Computed values

- Si₂S₃ (R-3): optB86b-vdW calculated energy band gap 2.4 eV
- Cu₂Sc₂O₅ (Pna2₁): r²SCAN calculated energy band gap 1.4 eV
- Ca2Mg2Ta2O9 (P-3c1): HSE06 calculated energy band gap 6.1 eV
- CuGa2O3(OH) (P21/m): HSE06 calculated energy band gap 2.8 eV
- BiMgTaO6 (P-421m): HSE06 calculated energy band gap 2.0 eV
- La₈PdGe₅ (I-4): r²SCAN calculated energy band gap 0.0 eV
- Bi₂CuO₄ (copper bismuth oxide) (Pbam): HSE06 calculated energy band gap 3.1 eV; vs observed: Bi2CuO4 (P4/ncc): band gap 1.48 eV
- TlAlO2 (R32): DD-RSH-CAM with spin-orbit coupling calculated energy band gap 3.8 eV
- YCd₂AsSe₂ (P-3m1): an optimally tuned hybrid with spin-orbit coupling calculated energy band gap 0.6 eV
- ReN₂H (P3m1): HSE06 calculated energy band gap 0.5 eV
- Cs₂MgS₃ (P2₁/c): HSE06 calculated energy band gap 3.4 eV
- LiCu₂BeAlTe₄ (Pnma): HSE06 calculated energy band gap 1.3 eV
- Li₂GdSiN₃ (C2/m): HSE06 calculated energy band gap 3.3 eV
- Pb₂O₃ (lead sesquioxide) (P2₁/c): HSE06 calculated energy band gap 2.1 eV
- HfSb₂O₅ (Pbcn): HSE06 calculated energy band gap 3.2 eV
- Zr₆VBr₁₁ (P-1): HSE06 calculated energy band gap 1.4 eV